First-principles data

Hf2TaTiO8 (P-4m2)
functional: PBEsol+U
maximum local spin moment: 0.705 Bohr magnetons

NiAs-type BaO (P63/mmc), -0.5% biaxial strain in the (0001) plane
functional: DFT (PBE)
theoretical electronic band gap: 2.53 eV
measured: unstrained BaO (rocksalt, Fm-3m): band gap = 4.0 eV

NiCo<sub>2</sub>Si<sub>3</sub> (No. 123)
functional: DFT (PBEsol)
density of states within about 0.2 eV of the Fermi energy: 0.654 states/eV per atom
intraband plasma frequency ω<sub>p</sub> (isotropic average): 4.939 eV
basal-plane Drude plasma energy ħω_p: 5.372 eV
bare c-axis plasma frequency ω<sub>p</sub>,c: 3.931 eV
direction-averaged ρλ: 8.774 10⁻¹⁶ Ω m²
resistivity–mean free path product in the basal plane: 7.292 10⁻¹⁶ Ω m²

TiIn<sub>3</sub>O<sub>6</sub> (No. 146), uniaxial [11-20] strain of +1.2%
functional: DFT (PBEsol)
a: 5.452 Å
unit-cell edge length c: 14.22 Å
ρ: 6.590 g/cm^3
average nearest-neighbour interatomic distance: 2.052 Å
shortest In–X distance (X in the first shell): 2.127 Å
distance from In to its farthest first-shell neighbor: 2.351 Å